| formula | system | method | surface formation energy [J m⁻²] | experimental value |
|---|---|---|---|---|
| face-centered cubic Pd (111) | 13.7 Å thin film | MEAM (force field) | 1.43 | Pd (fcc, Fm-3m): mean surface energy = 2.1 J/m² |